First-principles data

PBEsol predicts that a neutral Sn self-interstitial in LaSnSe [I4/mmm, #139] (supercell size: 30 atoms) has a density of states within about 0.4 eV of the Fermi level of 0.312 states/eV per atom.
r2SCAN predicts that the (11-20) surface of Ti2GaN [R3m] (7.4 Å film) has a mean distance to the nearest neighbour of 2.173 Å, a distance between the film's outermost nuclei of 5.916 Å and a shortest distance between two atoms of 1.926 Å.
r2SCAN gives a substitutional Fe impurity at the Pd site in Pd3In [Pm-3m, #221] (substituted fraction x = 1/24) a density of states within about 0.4 eV of the Fermi level of 0.569 states/eV per atom, a spin polarisation near the Fermi level of -14.28 %, a net spin moment of the cell of 4.652 μB and a largest spin moment on one atom of 3.573 μB.
r2SCAN predicts that HfZrO3 [C2/m, #12] has a density of 8.126 g/cm³, a mean distance to the nearest neighbour of 2.164 Å, a lattice constant a of 5.549 Å, a lattice constant b of 9.164 Å, a lattice constant c of 5.374 Å and a β of the conventional cell of 108.1 °.